Within r²SCAN, Cu₃Au₃Al₂ in Pmmm is found to have a DOS at the Fermi level (SOC included) of 0.28 per eV per atom. Within r2SCAN+rVV10, FeTaNb₂Se₁₀ in Pm is found to have a DOS at the Fermi level (SOC included) of 0.29 per eV per atom. Mn₂AuC in P6₃/mmc was studied in r²SCAN, where its DOS at the Fermi level (SOC included) equals 0.37 per eV per atom. Within r²SCAN, SrIr₃Ge₇ in R-3c is found to have a DOS at the Fermi level (SOC included) of 0.29 per eV per atom. Within r2SCAN+rVV10, K2TlTe2 in Ibam is found to have a DOS at the Fermi level (SOC included) of 0.35 per eV per atom. Within r²SCAN, Ni5PtZn2 in Cmmm is found to have a DOS at the Fermi level (SOC included) of 0.65 per eV per atom and an atomisation energy per atom including spin-orbit effects of 4.03 eV per atom. Within r²SCAN, HfZrPd in P4/mmm is found to have a DOS at the Fermi level (SOC included) of 0.57 per eV per atom. Within r²SCAN, Sr₂ScPt₄Zn₃ in P-4m2 is found to have a DOS at the Fermi level (SOC included) of 0.46 per eV per atom. Within r²SCAN, Ba₅Pt₂Ag in I4/mcm is found to have a DOS at the Fermi level (SOC included) of 0.67 per eV per atom. Within r2SCAN+U, Ag₂BiCuF₈ in P-1 is found to have a DOS at the Fermi level (SOC included) of 0.38 per eV per atom. Within r²SCAN, LiMgPtSn in F-43m is found to have a DOS at the Fermi level (SOC included) of 0.25 per eV per atom. Ba₃Ga₂Pb₂ in Immm was studied in r²SCAN, where its DOS at the Fermi level (SOC included) equals 0.33 per eV per atom. Zr₂AuZn₂ in P4/mbm was studied in r²SCAN, where its DOS at the Fermi level (SOC included) equals 0.54 per eV per atom. Within r²SCAN, BaRh₂BiSb in P2₁/m is found to have a DOS at the Fermi level (SOC included) of 0.60 per eV per atom. LaBiIn₂Te₄ in P2/m was studied in r2SCAN+rVV10, where its DOS at the Fermi level (SOC included) equals 0.11 per eV per atom. Sr₂YbCu₂O₄Cl₂ in I4/mmm was studied in r²SCAN, where its DOS at the Fermi level (SOC included) equals 0.58 per eV per atom.